First-principles data

Q: What does r2SCAN give for a Zn atom (bonded to 3 O and 1 H; to 4 O without the defect; 1.69 Å from the defect) at interstitial H (charge -1; as H on metal; nearest metals Zn at 1.7 Å, Zn at 1.7 Å, Ga at 2.8 Å, Zn at 3.4 Å and Ga at 3.5 Å) in amorphous InGaZnO4 (remark: not checked against measurements; a learned potential made the glass; usually not the lowest form at this charge; includes a lasting rearrangement of the glass; without the cell's charged background, about 0.2 eV higher per unit of positive charge; with the core hole its sign may differ)?
A: The initial-state Zn 1s core-level binding energy shift relative to the Zn average in the defect-free film is 0.40 eV and the Zn 1s binding energy shift in the initial-state approximation, relative to the same atom without the defect is 0.45 eV.